First-principles data

Task: estimate the r²SCAN result for a Ge substitutional on Si in β-silicon nitride in P6_3/m (defect charge of -2) (remark: such values missed their lab check).
Answer: defect-induced change in the 1s binding energy of one nitrogen atom 3.6 Å from the center of the defect (initial-state model, relative to the perfect crystal) -0.80 eV, defect-induced change in the 1s binding energy of one nitrogen atom 3.7 Å from the center of the defect (initial-state model, relative to the perfect crystal) -1.17 eV, defect-induced change in the 2p binding energy of one silicon atom 3.7 Å from the center of the defect (initial-state model, relative to the perfect crystal) -1.90 eV and defect-induced change in the 1s binding energy of one nitrogen atom 5.2 Å from the center of the defect (initial-state model, relative to the perfect crystal) -1.20 eV

Task: estimate the r²SCAN result for C on N's site in BN in F-43m (charge -1) (remark: such values missed their lab check).
Answer: average change in nitrogen 1s binding energy from its perfect-crystal value for 12 atoms 2.6 Å from the defect center (initial-state approximation) -0.82 eV